Calculated properties

Task: estimate the HSE06 result for pyrite PtN2 ((001) biaxial strain, ε = -1.6%).
Answer: mass per unit volume 13.93 g/cc, average nearest-neighbor distance 1.618 angstrom, minimum distance from Pt to its nearest neighbors 2.035 angstrom, largest Pt–ligand distance in the first coordination shell 2.065 angstrom and out-of-plane strain ε⊥ for the (001) orientation 0.414 %

Task: estimate the PBEsol result for Mo3Si5C8 (space group P3m1, trigonal).
Answer: mass per unit volume 4.854 g/cc, average nearest-neighbor distance 1.912 angstrom, a-axis lattice constant 3.090 angstrom, lattice parameter c 21.69 angstrom and average Mo-site bond length (4 nearest neighbors) 2.038 angstrom